r2SCAN predicts that tetragonal Ir₂AgGa (space group No. 123) has a shear modulus μ of 80 GPa and an E of 212 GPa.

r2SCAN predicts that orthorhombic Sc₃Cu₄Ge₄ (space group No. 71) has a shear modulus μ of 72 GPa.

r²SCAN+rVV10 gives hexagonal CaTa₄O₁₁ (space group No. 182) a shear modulus μ of 63 GPa and an E of 170 GPa.

r2SCAN gives Sc5BiSb4 (space group C2/m) a shear modulus μ of 40 GPa and an E of 100 GPa.